Computed values

DFT-PBE run on In2GaAlP3As (Cm) finished: mixing energy relative to Ga3AlP3As and In3AlP3As in the R3m structure = 21.25 meV atom⁻¹